Computed values

| crystal | symmetry | case | theory | result |
|---|---|---|---|---|
| LiAg₂Cd(110) slab | Fm3̄m, No. 225 | d_slab = 9.4 Å | PBE | mean distance to the nearest neighbour 2.811 Å; distance between the film's outermost nuclei 7.872 Å; shortest distance between two atoms 2.790 Å |
| CuSi₂N₃(110) slab | Cmc2₁, No. 36 | d_slab = 4.7 Å | r2SCAN | mean distance to the nearest neighbour 1.714 Å; distance between the film's outermost nuclei 3.416 Å; shortest distance between two atoms 1.648 Å |
| CuAu-type NaBi(110) slab | - | d_slab = 7.2 Å | PBEsol | mean distance to the nearest neighbour 3.361 Å; distance between the film's outermost nuclei 5.495 Å; shortest distance between two atoms 3.320 Å |
| L10 AuCu(110) slab | - | d_slab = 12.1 Å | PBEsol | mean distance to the nearest neighbour 2.644 Å; distance between the film's outermost nuclei 10.03 Å; shortest distance between two atoms 2.620 Å |
| D019 MoCo₃(0001) slab | - | d_slab = 8.2 Å | PBE | mean distance to the nearest neighbour 2.456 Å; distance between the film's outermost nuclei 6.077 Å; shortest distance between two atoms 2.452 Å |
| AlCu | P-6m2 | (11-20) surface, 5.6 Å film | PBE | mean distance to the nearest neighbour 2.474 Å; distance between the film's outermost nuclei 4.113 Å; shortest distance between two atoms 2.461 Å |
| GeGaSbTe4 | R3m | sheet, 1 layer | rev-vdW-DF2 | mean distance to the nearest neighbour 2.907 Å; height between the outermost atoms 10.52 Å; lattice constant a 4.174 Å |
| CsInO₂(112̄0) slab | P6₃/mmc, No. 194 | d_slab = 3.4 Å | PBEsol | mean distance to the nearest neighbour 2.257 Å; distance between the film's outermost nuclei 2.851 Å; shortest distance between two atoms 2.066 Å |
| rhombohedral bismuth triselenide | R3̄m, No. 166 | nanosheet, 2-layer-thick film | r2SCAN+D3(BJ) | mean distance to the nearest neighbour 2.895 Å; height between the outermost atoms 16.77 Å; mean spacing of the layers 9.782 Å |
| Ga₃PAsSb(100) slab | Imm2, No. 44 | d_slab = 10.1 Å | LDA | mean distance to the nearest neighbour 2.411 Å; distance between the film's outermost nuclei 8.899 Å; shortest distance between two atoms 2.310 Å |
| FeNiB₂(010) slab | Pmc2₁, No. 26 | d_slab = 3.9 Å | PBEsol | mean distance to the nearest neighbour 1.860 Å; distance between the film's outermost nuclei 2.736 Å; shortest distance between two atoms 1.707 Å |
| ReCoP | Pnma | (010) surface, 5.7 Å film | PBE | mean distance to the nearest neighbour 2.266 Å; distance between the film's outermost nuclei 3.966 Å; shortest distance between two atoms 2.204 Å |